Calculations on CdBrCl (space group P6_3mc) with r²SCAN+rVV10 yield a volume of 26.7 Å³/atom. Calculations on ThNiP2 (space group P4/nmm) with r2SCAN yield a volume of 17.7 Å³/atom. Calculations on GaSnPN4 (space group I-4) with HSE06 yield a computed least direct gap of 4.05 eV. Calculations on LiIr2Ga4 (space group P4/mmm) with r2SCAN yield a density of 10.54 g/cm³, an energy above competing phases of 20 meV/atom, a cohesive energy of 4.38 eV/atom and a states at Fermi level of 0.38 per eV per atom. Calculations on LaAcNiO4 (space group I4mm) with r²SCAN+U+rVV10 yield an energy of formation of -3.03 eV/atom. With r²SCAN+U, we obtain for Ba3MnNb2O9 (space group P-3m1) a lesser of the donor's d share of the valence edge and the acceptor's d share of the conduction edge of 55 %. With r2SCAN, we obtain for Li2Mg(CO3)2 (space group C2/m) an energy of formation of -2.08 eV/atom. With r²SCAN+rVV10, we obtain for ordered In0.5Al0.5P (space group P-4m2) a net moment of 0.00 μB/atom.